Simulation summary

- zero-bias junction of FE HfO2(001) (Pca2_1) with N-terminated TiN(111) on both sides, 8 cation planes thick, rock-salt TiN strained to fit the film, abrupt single-domain model, polarization counted from cubic fluorite: r2SCAN+rVV10 (remark: not checked against measurements; an electrode reconstructed) out-of-plane zero-field polarization of the structure in the film's middle (counted from cubic fluorite) 69.9 μC/cm², electric displacement field in the film's middle 74.7 μC/cm², out-of-plane strain in the film's middle (relative to the bulk at the same in-plane lattice) -0.8 %